Computed values

- a-InGaZnO$_4$ (cooling rate 270 K/ps), Ga atom (bonded to 4 O at 1.77 to 1.89 Å), defect-free, melt-quenched sample 3: HSE06 on r²SCAN geometries (remark: such values missed their lab check; a learned potential made the glass) quadrupole coupling C_Q of ⁷¹Ga -25.1 MHz